Crystal & Symmetry & Case & Functional & Remark & Result \\
\hline
tetragonal BaO$_2$ & - & Cl at the O position, 6.25% Cl-doped & DFT-PBE & - & net spin magnetisation per cell 1 Bohr magnetons; largest single-site spin moment (m$_{max}$) 0.208 Bohr magnetons \\
Al1 Ga1 In1 P3 & No. 8 & neutral P vacancy defect (next to 1 Al, 1 Ga and 2 In), 36-atom supercell & r²SCAN+D3(BJ) & doubtful: the moment doesn't fit the electron count, so bands are partly filled on this k-mesh & net spin magnetisation per cell 0.889 Bohr magnetons; largest single-site spin moment (m$_{max}$) 0.192 Bohr magnetons \\
h-MgO & No. 194 & neutral Mg vacancy defect, 32-atom supercell & DFT-PBE & doubtful & net spin magnetisation per cell 1.926 Bohr magnetons \\
rutile (TiO$_2$) & - & neutral Ti vacancy defect, 24-atom supercell & WC & doubtful: the moment doesn't fit the electron count, so bands are partly filled on this k-mesh & net spin magnetisation per cell 3.657 Bohr magnetons; largest single-site spin moment (m$_{max}$) 0.284 Bohr magnetons \\
Te2 W1 & - & neutral W vacancy defect in a sheet, 36-atom supercell & DFT-PBEsol & doubtful & net spin magnetisation per cell 2 Bohr magnetons \\
K4CdP2 & R-3m & neutral K vacancy (10-fold site), 28-atom cell & r²SCAN+rVV10 & - & net spin magnetisation per cell 0.999 Bohr magnetons; largest single-site spin moment (m$_{max}$) 0.072 Bohr magnetons \\
Al1 Ga1 N2 & No. 156 & neutral Al vacancy defect, 36-atom supercell & DFT-PBE & - & net spin magnetisation per cell 2.999 Bohr magnetons; largest single-site spin moment (m$_{max}$) 0.453 Bohr magnetons \\
W2S3Te & P3m1 & neutral W vacancy (next to 3 S and 3 Te), 24-atom cell & PBE+D3(BJ) & doubtful: the moment doesn't fit the electron count, so bands are partly filled on this k-mesh & net spin magnetisation per cell 0.711 Bohr magnetons; largest single-site spin moment (m$_{max}$) 0.083 Bohr magnetons \\
Li1 Na1 Nb2 O6 & No. 146 & Cl at the O position (site 1 of 2), substituted fraction x = 1/24 & DFT-PBEsol & - & net spin magnetisation per cell 1 Bohr magnetons; largest single-site spin moment (m$_{max}$) 0.190 Bohr magnetons \\
cubic SrTiO3 & Pm-3m & Fe substituting for Ti, 1 in 8 & DFT-PBEsol & doubtful: the run may have ended in a false, metastable or unconverged electronic or spin state & net spin magnetisation per cell 2.001 Bohr magnetons; largest single-site spin moment (m$_{max}$) 1.678 Bohr magnetons \\
Hf1 O6 Sn1 Zn2 & No. 146 & Au at the Zn position (site 2 of 2), 12.5% Au-doped & DFT-PBEsol & doubtful & net spin magnetisation per cell 1 Bohr magnetons; largest single-site spin moment (m$_{max}$) 0.460 Bohr magnetons \\
2H-MoSe$_2$ & - & neutral Mo-on-Se antisite, 24-atom supercell & r²SCAN+rVV10 & - & net spin magnetisation per cell 2.001 Bohr magnetons; largest single-site spin moment (m$_{max}$) 1.978 Bohr magnetons \\